Compound; Symmetry; Case; Method; Remark; Result
ZrSeTe; #156; at p = 2 GPa; PBE+D3(BJ); -; "density of states at the Fermi level 0.296 states/eV per atom; mean Fermi velocity 4.465 10⁵ m/s"
FeMn2SO7; #8; -; PBE+U; -; "lattice constant a 6.523 Å; lattice constant b 8.712 Å; lattice constant c 5.039 Å; β of the conventional cell 103.7 °"
ε-Fe; -; -; r2SCAN meta-GGA; "doubtful; without LO-TO splitting"; top optical phonon 336 cm-1
MnBiSbTe4; -; sheet, +2.4% biaxial strain in its plane; DFT (PBE); -; "hole mass (harmonic mean over directions) 0.309 m_e; largest spin moment on one atom 4.111 μB; energy relative to the unstrained cell 7.137 meV/atom; mean in-plane stress, positive in tension 2.095 N/m"
HfTe2I2; -; ultrathin sheet; DFT (PBEsol); -; lowest optical phonon at the zone centre (negative if imaginary) 44.82 cm⁻¹
PbSn4Se5; #139; biaxial ε∥ = -1.6%, (001) plane; optB88-vdW; -; "energy relative to the unstrained cell 6.220 meV/atom; mean in-plane stress, positive in tension -2.293 GPa"
Ga3Al2P5; #8; uniaxial strain ∥ [100]: -3%; WC; -; calculated smallest direct gap 2.007 eV
BaSrZr2O6; #160; -; DFT (PBEsol); -; volume 14.4 Å³/atom